First-principles data

crystal; theory; shortest interatomic distance across the interface [Å]; dipole-induced potential shift at the interface [eV]
monoclinic BaBiO3(001) with an orthorhombic Ag3Sn(100) overlayer; r²SCAN+rVV10; 2.00; 1.13
monoclinic AlGa3N4(010) [wurtzite (11-20)] with a rutile IrO2(100) overlayer; r²SCAN+rVV10; 1.49; 1.40
orthorhombic Bi2TeO6(010) with a fcc Rh(100) overlayer; r²SCAN+rVV10; 2.02; -0.239
Fm-3m Ag(110) on Pbcm TlF(100); r²SCAN+rVV10; 2.86; 0.901
Cmcm TaB(111) on R-3m GaGeTe(0001); r²SCAN+rVV10; 2.80; 0.375
orthorhombic SrZrO3(010) with a hexagonal WN(10-10) overlayer; r²SCAN+rVV10; 2.00; 1.63
triclinic Nb2Se9(010) with a fcc Al(111) overlayer, fit 2; r²SCAN+rVV10; 2.44; -1.27
monoclinic Ba2ZnO3(001) with a hexagonal TiB2(10-11) overlayer; r²SCAN+rVV10; 1.46; 2.48
P6322 Ni3N(10-11) on P21/c As2Se3(010); r²SCAN+rVV10; 2.24; -0.269
monoclinic ScTaO4(010) with a B2 VTc(110) overlayer, fit 3; r²SCAN+rVV10; 1.90; 1.15
orthorhombic AlGaN2(010) [wurtzite (10-10)] with a hexagonal Hf(10-10) overlayer; r²SCAN+rVV10; 2.02; -0.494
rock-salt MgO(100) with a cubic ScPt(110) overlayer; r²SCAN+rVV10; 2.23; 1.88